DFT results

hybrid DFT (HSE06) predicts that interstitial-type H defect near the boundary of non-crystalline HfO₂ on non-crystalline In₂O₃ (d = 6.8 Å from interface 2 into a-In₂O₃, bonding: 1 O (q = +1), 2 In (q = -1)) (remark: one site in one model; a metastable level; not converged with the cell's size; its depth differs with its charge; this method missed its lab check) has a transition level above valence band of amorphous In2O3 (0/-1) of 1.77 eV, a transition level below conduction band of amorphous In2O3 (0/-1) of 0.27 eV, a transition level above valence band of amorphous HfO2 (0/-1) of 1.88 eV and a transition level below conduction band of amorphous HfO2 (0/-1) of 3.68 eV.